DFT results

rev-vdW-DF2 gives S in place of one Mo atom 2.5 Å below the Mo(111) surface a Δz of S from the topmost clean-surface atoms (positive outward) of -2.73 Å, a S offset from the lattice site of 0.48 Å, a S–Mo NN distance of 2.32 Å, a Bader charge on S of -0.94 e and a maximum host-atom displacement of 0.44 Å. rev-vdW-DF2 gives substitutional S at the Ni site 0.1 Å below the Ni/Si-terminated NiSi(010) surface (axes b < a < c, S relaxes off the site) (remark: metastable, as the impurity lies lower away from the site) a Δz of S from the topmost clean-surface atoms (positive outward) of 0.84 Å, a S offset from the lattice site of 2.02 Å, a S–Si NN distance of 2.20 Å, a S–Ni NN distance of 2.49 Å, a Bader charge on S of -1.09 e and a maximum host-atom displacement of 0.56 Å. rev-vdW-DF2 gives substitutional S at the Co site 1.9 Å below the Co/Si-terminated CoSi2(110) surface (remark: metastable, as the impurity lies over 1 eV lower away from the site) a Δz of S from the topmost clean-surface atoms (positive outward) of -1.75 Å, a S offset from the lattice site of 0.18 Å, a S–Si NN distance of 2.49 Å, a Bader charge on S of -1.25 e and a maximum host-atom displacement of 0.38 Å.